Calculated properties

wurtzite AlN [P63mc], C on Al's site, charge -1, C relaxed off the site, no free-carrier scattering, 1e20 defects/cm³, averaged over directions / PBEsol (partly with r²SCAN force constants) + T-matrix and Boltzmann transport (remark: the same calculation in r2SCAN missed its lab check on dopants that give free carriers; the defect's scattering is probably a little low) / κ_L reduction at 300 K: 48 % / increase in thermal resistivity at 300 K: 3.0 m K/kW
beta-Si3N4 [P63/m], Mn on Si's site, charge -2, 5 unpaired electrons, no free-carrier scattering, 1e20 defects/cm³, averaged over directions / PBEsol (partly with r²SCAN force constants) + T-matrix and Boltzmann transport (remark: the same calculation in r2SCAN missed its lab check on dopants that give free carriers; the defect's scattering is probably a little low; leaves out scattering by the defect's spin or reorientation; may not be converged in the phonon mesh; this method makes the pure crystal's conductivity far too high; a defect's relative effect may be much too large) / κ_L reduction at 300 K: 62 %
MgO [Fm-3m], Sn on Mg's site, neutral, 1e20 defects/cm³ / r²SCAN + T-matrix and Boltzmann transport (remark: this method missed its lab check) / κ_L reduction at 300 K: 33 % / increase in thermal resistivity at 300 K: 9.2 m K/kW
monoclinic hafnium oxide [P2_1/c], substitutional scandium impurity at the hafnium site (ScHf), defect charge -1, conc. 1E20 cm-3, w/o free-carrier scattering, directional avg. / HSE06 (partly with r²SCAN force constants) + T-matrix and Boltzmann transport (remark: the same calculation in r2SCAN missed its lab check on dopants that give free carriers; the defect's scattering is probably a little low; the host's anharmonic force constants fit less well than usual) / κ_L reduction at 300 K: 6.4 % / increase in thermal resistivity at 300 K: 5.2 m K/kW
3C-SiC [F-43m], Be on C's site, neutral, 2 unpaired electrons, 1e20 defects/cm³ / r²SCAN + T-matrix and Boltzmann transport (remark: this method missed its lab check; leaves out scattering by the defect's spin or reorientation; may not be converged in the phonon mesh) / κ_L reduction at 300 K: 65 % / increase in thermal resistivity at 300 K: 3.7 m K/kW
indium phosphide, substitutional boron impurity at the phosphorus site (BP), charge state -2, free-carrier scattering neglected, defect concentration 1 × 10²⁰ cm⁻³ / PBEsol (partly with r²SCAN force constants) + T-matrix and Boltzmann transport (remark: the same calculation in r2SCAN missed its lab check on dopants that give free carriers; the defect's scattering is probably a little low) / κ_L reduction at 300 K: 39 % / increase in thermal resistivity at 300 K: 12 m K/kW
monoclinic gallium oxide, substitutional nickel impurity at the gallium site (NiGa), octahedral Ga site, charge -1, 2 unpaired electrons, no free-carrier scattering, 1e20 defects/cm³, averaged over directions / HSE06 (partly with r²SCAN force constants) + T-matrix and Boltzmann transport (remark: the same calculation in r2SCAN missed its lab check on dopants that give free carriers; the defect's scattering is probably a little low; leaves out scattering by the defect's spin or reorientation; probably a little high, from the phonon mesh) / κ_L reduction at 300 K: 2.4 % / increase in thermal resistivity at 300 K: 1.5 m K/kW
rutile tin dioxide [P4_2/mnm], substitutional arsenic impurity at the tin site (AsSn), defect charge +1, conc. 1E20 cm-3, w/o free-carrier scattering, directional avg. / r²SCAN + T-matrix and Boltzmann transport (remark: this method missed its lab check on dopants that give free carriers; the defect's scattering is probably a little low) / κ_L reduction at 300 K: 14 % / increase in thermal resistivity at 300 K: 3.6 m K/kW
aluminum arsenide, interstitial boron atom (B_i), charge state +1, free-carrier scattering neglected, defect concentration 1 × 10²⁰ cm⁻³ / r²SCAN + T-matrix and Boltzmann transport (remark: this method missed its lab check on dopants that give free carriers; the defect's scattering is probably a little low) / κ_L reduction at 300 K: 68 % / increase in thermal resistivity at 300 K: 21 m K/kW
bixbyite indium oxide, substitutional tungsten impurity at the indium site (WIn), 1 × 10²⁰ cm⁻³ defects in the +3 charge state on C2 indium sites, excluding phonon scattering by free carriers / r²SCAN + T-matrix and Boltzmann transport (remark: this method missed its lab check on dopants that give free carriers; the defect's scattering is probably a little low) / κ_L reduction at 300 K: 21 % / increase in thermal resistivity at 300 K: 19 m K/kW
rhombohedral indium gallium zinc oxide [R3m], substitutional cobalt impurity at the indium site (CoIn), direction-averaged, ordered cell, neutral charge state, n_def = 1×10^20 cm^-3 / PBEsol (partly with r²SCAN force constants) + T-matrix and Boltzmann transport (remark: the same calculation in r2SCAN missed its lab check; the real, disordered material conducts heat much less well; probably a little high, from the phonon mesh) / κ_L reduction at 300 K: 7.5 % / increase in thermal resistivity at 300 K: 3.5 m K/kW
cubic boron arsenide, substitutional nitrogen impurity at the arsenic site (NAs), charge state -1, 1 unpaired electron, off-center N, free-carrier scattering neglected, defect concentration 1×10²⁰ cm⁻³ / HSE06 (partly with r²SCAN force constants) + T-matrix and Boltzmann transport (remark: the same calculation in r2SCAN missed its lab check on dopants that give free carriers; leaves out scattering by the defect's spin or reorientation; from a small supercell, whose images affect the defect strongly) / κ_L reduction at 300 K: 91 % / increase in thermal resistivity at 300 K: 6.1 m K/kW
germanium, sulfur at a substitutional site (SGe), defect charge +1, spin moment 1 μ_B, 1×10²⁰ defects per cm³, phonon-electron scattering not included / PBEsol (partly with r²SCAN force constants) + T-matrix and Boltzmann transport (remark: the same calculation in r2SCAN missed its lab check on dopants that give free carriers; leaves out scattering by the defect's spin or reorientation; from a small supercell, whose images affect the defect strongly; the host's gap nearly or wholly closes in this functional; sensitive to a small gap between the defect's levels) / κ_L reduction at 300 K: 34 % / increase in thermal resistivity at 300 K: 11 m K/kW
zinc-blende boron phosphide [F-43m], interstitial magnesium atom (Mg_i), charge state +2, free-carrier scattering neglected, defect concentration 1 × 10²⁰ cm⁻³ / HSE06 (partly with r²SCAN force constants) + T-matrix and Boltzmann transport (remark: the same calculation in r2SCAN missed its lab check on dopants that give free carriers; from a small supercell, whose images affect the defect strongly) / κ_L reduction at 300 K: 51 % / increase in thermal resistivity at 300 K: 1.9 m K/kW
gallium nitride, substitutional potassium impurity at the gallium site (KGa), defect charge -2, conc. 1E20 cm-3, w/o free-carrier scattering, directional avg. / r²SCAN + T-matrix and Boltzmann transport (remark: this method missed its lab check on dopants that give free carriers; the defect's scattering is probably a little low) / κ_L reduction at 300 K: 61 % / increase in thermal resistivity at 300 K: 6.4 m K/kW
silicon, aluminum at a substitutional site (AlSi), charge state -1, free-carrier scattering neglected, defect concentration 1 × 10²⁰ cm⁻³ / PBEsol (partly with r²SCAN force constants) + T-matrix and Boltzmann transport (remark: the same calculation in r2SCAN missed its lab check on dopants that give free carriers) / κ_L reduction at 300 K: 18 % / increase in thermal resistivity at 300 K: 1.6 m K/kW